Simulation summary

Rh(CH₂CHCH₂)₃* → Rh(CH₂CHCH₂)₂* + CH₂CHCH₂* on Rh(111) precovered with 12.7 H atoms/nm², cell cross-section 1.57 nm^2 / harmonic transition-state theory on RPBE//rev-vdW-DF2 (remark: any barrier to entering the layer is left out; DFT didn't follow the whole path; may be too fast, as any rise to the separated fragments isn't counted) / log10 of the reaction probability per collision from the gas (300 °C, if the layer doesn't block it): -12.2
reaction Ru(EtCp)(dmpd)* → Ru(cyclo[C(CHCH3)CHCHCHCH])(dmpd)* + H* on Ru(0001) precovered with 3.8 NH per nm², 1.59 nm² cell, dmpd: 2,4-dimethylpentadienyl / harmonic transition-state theory on rev-vdW-DF2 (remark: this method missed its lab check on clean surfaces' barriers; any barrier to entering the layer is left out; may be too fast, as any rise to the separated fragments isn't counted) / log10 of the reaction probability per collision from the gas (300 °C, if the layer doesn't block it): -1.1
reaction AlH2(EtCp)* → AlH2* + (EtCp)* on Al/Ir-terminated IrAl(110) / harmonic transition-state theory on rev-vdW-DF2 (remark: this method missed its lab check on barriers; the path may rise further; only an estimate, as no saddle converged) / log10 of the reaction probability per collision from the gas (300 °C): 0.0
surface reaction MoO₂Cl₂_ads → MoOCl₂_ads + O_ads on Mo(321) with 10.8 × 10¹⁴ cm⁻² of preadsorbed O, cell cross-section 1.11 nm^2 / harmonic transition-state theory on RPBE//rev-vdW-DF2 (remark: the barrier may be far too high, as the path may not begin at the reactant's lowest pose; the saddle has no imaginary mode on a rigid slab; the layer rearranges into a higher form than its reference, and a lower one may exist; an earlier saddle may be higher; may be too fast, as any rise to the separated fragments isn't counted) / log10 of the reaction probability per collision from the gas (300 °C, if the layer doesn't block it): -7.9
reaction NbCp(CO)4* → NbCp(CO)3* + CO* on Si-terminated NbSi2(10-12) / harmonic transition-state theory on RPBE//rev-vdW-DF2 / log10 of the reaction probability per collision from the gas (300 °C): -14.7
reaction Cu(acac)2* → Cu(acac)* + acac* on Al-terminated θ-CuAl2(001) precovered with 21.9 Cu per nm², 1.83 nm² cell, acac: acetylacetonate / harmonic transition-state theory on r2SCAN+rVV10//rev-vdW-DF2 (remark: the same calculation in rev-vdW-DF2 missed its lab check on clean surfaces' barriers; the barrier may be far too high, as the path may not begin at the reactant's lowest pose; the surface itself rearranges; counts from the reactant's rearranged layer; the layer is metastable; may be too fast, as any rise to the separated fragments isn't counted) / log10 of the reaction probability per collision from the gas (300 °C): 0.0
elementary step SiCl₃I* → SiCl₂I* + Cl* over the silicon-terminated (021) facet of C49-phase TiSi₂ (axis convention a < c < b) / harmonic transition-state theory on RPBE//rev-vdW-DF2 / log10 of the reaction probability per collision from the gas (300 °C): -14.5
the reaction Al(iPr-amd)Cl2* → Al(iPr-amd)Cl* + Cl* on Al/Co-terminated CoAl(110), iPr-amd: N,N'-diisopropylacetamidinate / harmonic transition-state theory on r2SCAN+rVV10//rev-vdW-DF2 (remark: the same calculation in rev-vdW-DF2 missed its lab check on barriers; the slab's lower magnetic state isn't used) / log10 of the reaction probability per collision from the gas (300 °C): 0.0
reaction Ni(acac)2* → Ni(acac)* + acac* on Al/Ni-terminated NiAl(110) precovered with 2.4 CH3 per nm², 1.64 nm² cell, acac: acetylacetonate / harmonic transition-state theory on rev-vdW-DF2 (remark: this method missed its lab check on clean surfaces' barriers; any barrier to entering the layer is left out; only an estimate, as no saddle converged; may be too fast, as any rise to the separated fragments isn't counted) / log10 of the reaction probability per collision from the gas (300 °C, if the layer doesn't block it): 0.0
reaction Ir(MeCp)(chd)* → Ir(cyclo[CH2CHCHCHCHCH])(MeCp)* + H* on Ir(111) precovered with 7.4 O per nm², 1.61 nm² cell, chd: 1,3-cyclohexadiene / harmonic transition-state theory on rev-vdW-DF2 (remark: this method missed its lab check on clean surfaces' barriers; any barrier to entering the layer is left out; may be too fast, as any rise to the separated fragments isn't counted) / log10 of the reaction probability per collision from the gas (300 °C, if the layer doesn't block it): 0.0
the reaction Si2H6* → 2 SiH3* on Si-terminated tetragonal MoSi2(112) precovered with 16.9 Si per nm², 1.24 nm² cell / harmonic transition-state theory on rev-vdW-DF2 (remark: this method missed its lab check on clean surfaces' barriers; the layer has a lower arrangement that the search missed; the surface itself rearranges; counts from the reactant's rearranged layer) / log10 of the reaction probability per collision from the gas (300 °C): -6.7
SiClI₃* -> SiI₃* + Cl* on PtSi(011) with Si termination, in the b < a < c setting / harmonic transition-state theory on rev-vdW-DF2 (remark: this method missed its lab check on barriers; the path may rise further; it probably has a faster way to split; only an estimate, as no saddle converged) / log10 of the reaction probability per collision from the gas (300 °C): 0.0